At the r2SCAN level, a (110)-oriented surface of pyrite-type GeN2 (9.9 Å thick film) shows a mean distance to the nearest neighbour of 1.589 Å, a distance between the film's outermost nuclei of 9.632 Å and a shortest distance between two atoms of 1.236 Å. According to PBEsol, a neutral La_Ba center in BaCa2LaNi (P4/mmm, tetragonal) (30 atoms/cell) has a density of states within about 0.4 eV of the Fermi level of 1.032 states/eV per atom. At the MACE-MPA-0 (machine-learned potential) level, Mg5Sc4 (I4/mmm, tetragonal) shows a volume of 23.8 Å³/atom. According to r2SCAN, a (11-20)-oriented surface of NiAgCu2In2 (P3m1, trigonal) (8.8 Å thick film) has a calculated band gap of 0.00 eV. According to optB88-vdW, CaY4Rh5 (P4/mmm, tetragonal) (remark: doubtful: it includes the strain energy of another functional's geometry) has a formation energy of -0.75 eV/atom. According to r2SCAN, a (11-20)-oriented surface of Zr3O (P6_322, hexagonal) (8.4 Å thick film) has a surface energy of 2.33 J/m2. According to vdW-DF, a neutral V_Sr center in SrPdRhGe2 (I-4m2, tetragonal) (25 atoms/cell) has a density of states within about 0.4 eV of the Fermi level of 0.587 states/eV per atom. At the r2SCAN level, Hf4BiAsP2 (P-6m2) shows a lattice constant a of 3.770 Å, a lattice constant c of 12.97 Å, a density of 11.02 g/cm³, a mean distance to the nearest neighbour of 2.641 Å and a shortest distance between two atoms of 2.552 Å. According to HSE06, a (11-20)-oriented slab of KCuCl2 (approximately 10 Å thick, indexed in the unit cell of the ordered structure) has an ionization energy of 6.52 eV. At the LDA level, the (101) surface of ScV2 (I4/mmm) (9.0 Å film) shows a work function of 3.76 eV. According to HSE06, the (11-20) surface of Mg2HgZn2Se5 (R3m) (6.2 Å film) has an ionization energy of 6.22 eV. At the r²SCAN+rVV10 level, Se substituting for Br (next to 1 Fe) in Cs3FeBr5 (I4/mcm) (1 in 20) shows a substitution energy of 1.45 eV.